Computed values

CuO2 (space group Cmcm); LDA; formation energy -0.4 eV atom⁻¹
ScAl6GaN8 (space group P3m1), +2.4% uniaxial strain along [0001]; MACE-MPA-0+D3(BJ) (machine-learned potential); volume 11 Å³ per atom
ordered Ta0.3Nb0.7 (space group C2/m); GGA-PBEsol; minimum optical phonon frequency ω_min at the Γ point (imaginary modes negative) 75.95 cm^-1
Zn3Cu2O5 (space group Immm); SevenNet-l3i5 (machine-learned potential); minimum optical phonon frequency ω_min at the Γ point (imaginary modes negative) -257.2 cm^-1